formula & space group & system & method & remark & result & experiment \\
\hline
MoPt$_{2}$ & Immm & J ∥ [100] on (001), single crystal, Fuchs-Sondheimer-type diffuse surfaces with p = 0 & PBEsol + a Boltzmann size-effect model & not checked against measurements; its bulk resistivity comes from a calculation that missed its lab check; the lattice has imaginary phonons at 295 K in one or more functionals & electrical resistivity as a 5 nm thin film at 295 K 11.4 μΩ-cm; electrical resistivity as a 10 nm thin film at 295 K 9.84 μΩ-cm; electrical resistivity as a 20 nm thin film at 295 K 9.06 μΩ-cm & - \\
atomic Cl adsorbed on bare 4H-SiC(11-20) & - & adsorbate density 0.93 nm^-2 & ωB97M-V//r2SCAN+rVV10 & the same calculation in r2SCAN+rVV10 missed its lab check & binding energy to the surface (negative if bound) -3.31 eV; adsorption energy per half Cl$_{2}$ molecule consumed, free Cl$_{2}$ as reference -2.06 eV & - \\
reduced-density amorphous InGaZnO$_{4}$ (ρ = 4.75 g cm⁻³) & - & Zn atom (bonded to 4 O; 3.44 Å from the defect) at an O vacancy (charge 0; the missing O was bonded to 3 In; nearest metals In at 1.7 Å, In at 1.9 Å, In at 2.0 Å, Zn at 3.1 Å and Zn at 3.4 Å) & HSE06 on r2SCAN geometries & such values missed their lab check; a learned potential made the glass & electric quadrupole interaction constant C_Q(⁶⁷Zn) -5.6 MHz & - \\
silicon & - & Ta$_\text{i}$ & HSE06 & a lower state may be missing; spin-orbit coupling matters here, and is left out; less sure for a partly filled d or f shell; this method missed its lab check & (0/−1) CTL above the VBM 1.02 eV; (0/−1) CTL below the CBM 0.12 eV & Si (Fd-3m): defect level below the conduction band = 0.22 eV (for Ta, acceptor, interstitial), defect level below the conduction band = 0.22 eV (for Ta, acceptor, probably interstitial) \\
HfBr$_{4}$ adsorbed on W(110)-(2×1)-O with 0.5 ML O in threefold hollows & - & molecular adsorption, coverage 0.88 nm⁻² & rev-vdW-DF2 & not checked against measurements; partly dissociated, with a bond stretched by over 18% & binding energy to the surface (negative if bound) -2.33 eV & - \\
thermal AB-cycle ALD of IrAl (A = Ir(CH$_{2}$CHCH$_{2}$)$_{3}$, B = AlH(CH$_{3}$)$_{2}$) on Al/Ir-terminated IrAl(110) & - & doses: 10 Pa for 2 s then 100 Pa for 10 s, with 5 s purges & a mean-field microkinetic model on optB88-vdW//rev-vdW-DF2 (worse than guessing on published processes) & this model missed its lab check; the model has no sink for the precursor's carbon, so any that stays limits growth; no growth of IrAl, with solid C favoured; that may be false, as this functional puts deposition too far uphill & net Al loading per cycle at T = 100 °C 0.00 atoms/nm²; net Ir loading per cycle at T = 100 °C 0.00 atoms/nm²; net Al loading per cycle at T = 200 °C 0.00 atoms/nm²; net Ir loading per cycle at T = 200 °C 0.00 atoms/nm² & - \\
cleavage of chlorine from surface-bound TaCl$_{2}$, with TaCl and Cl both staying adsorbed, on TaSi$_{2}$(10-12) terminated by silicon & - & - & r2SCAN+rVV10//rev-vdW-DF2 & the same calculation in rev-vdW-DF2 missed its lab check & forward barrier E$_{a}$,fwd, referenced to the adsorbed reactant 0.20 eV & - \\
gas-phase reaction WO(OMe)4 → WO(OMe)3 + OMe & - & - & a collision-limit estimate on ωB97M(2)//PBE0-D3(BJ) & not checked against measurements & log10 of the upper-bound first-order rate constant (s⁻¹) in the high-pressure limit at 200 °C -21.5; log10 of the upper-bound first-order rate constant (s⁻¹) in the high-pressure limit at 300 °C -14.4; log10 of the upper-bound first-order rate constant (s⁻¹) in the high-pressure limit at 400 °C -9.4 & - \\
CoSi2 & Fm-3m & randomly placed C atoms on Si sites, 12.1 per 100 lattice sites, or 18% of the Si sites & PBEsol & the lattice partly rebuilt itself on relaxing; not fully relaxed & density 5.23 g/cm3; ΔV/V$_{0}$ vs. the defect-free crystal with equal site count (uncertainty ≥ 0.5 percentage points) -7.6 % & - \\
the reaction COOH* → CO2* + H* on N/Ti-terminated TiN(100) & - & - & r2SCAN+rVV10//rev-vdW-DF2 & not checked against measurements & energy of reaction with all species adsorbed separately -0.16 eV & - \\
oxidative addition reaction CoCl$_{2}$ + SiH$_{4}$ → CoH(SiH$_{3}$)Cl$_{2}$ in the gas phase & - & - & transition-state theory with Eckart tunneling on ωB97M-V//ωB97X-D3(BJ) & this method missed its lab check on rates; a lower saddle may exist; part of the path wasn't followed, so the barrier may be higher; needs a change of spin, so may be far slower; may be far slower at low pressure; a path in another spin may be far faster & log10 of the reaction probability per collision (100 °C, sextet path, high-pressure limit) -60.2; log10 of the reaction probability per collision (200 °C, sextet path, high-pressure limit) -48.0; log10 of the reaction probability per collision (300 °C, sextet path, high-pressure limit) -39.9; log10 of the reaction probability per collision (400 °C, sextet path, high-pressure limit) -34.2 & - \\
single gas-phase pair of neutral He and Sn atoms & - & lowest-energy electronic solution found, vs. two non-interacting atoms & scalar-relativistic ωB97M-V & not checked against measurements & interatomic potential at 1.4 Å 4.234 eV; interatomic potential at 1.5 Å 2.853 eV; interatomic potential at 1.6 Å 1.940 eV; interatomic potential at 1.8 Å 0.912 eV; interatomic potential at 2 Å 0.426 eV; interatomic potential at 2.2 Å 0.189 eV & - \\